Calculated properties

We ran r2SCAN on CsPaF6 (R-3) and found that its mh* (ab plane) is 4.2 m_0 and its m*h,∥c is 8.8 m_0.
We ran r2SCAN on Au2HgF8 (P4/mcc, No. 124) and found that its effective mass of electrons in the (001) plane is 2.0 m_0 and its effective electron mass in the c direction is 0.85 m_0.
When NbTaCS2 (P3m1, No. 156) is calculated with r²SCAN+rVV10, the 11 component of the elastic stiffness tensor in Voigt notation is 289 GPa, the 12 component of the elastic stiffness tensor in Voigt notation is 60.9 GPa, the 13 component of the elastic stiffness tensor in Voigt notation is 18.3 GPa, the 33 component of the elastic stiffness tensor in Voigt notation is 71.3 GPa, the 44 component of the elastic stiffness tensor in Voigt notation is 15.8 GPa and the 14 component of the elastic stiffness tensor in Voigt notation is 0.2 GPa.
When PdNiHf4 (P4/mcc, No. 124) is calculated with r2SCAN, the Hf 5d orbital occupancy per atom is 3.0, the centroid of the occupied Hf 5d PDOS (EF = 0) is -1.72 eV, the Ni 3d orbital occupancy per atom is 8.8, the centroid of the occupied Ni 3d PDOS (EF = 0) is -2.55 eV, the Pd 4d orbital occupancy per atom is 9.2 and the centroid of the occupied Pd 4d PDOS (EF = 0) is -4.17 eV.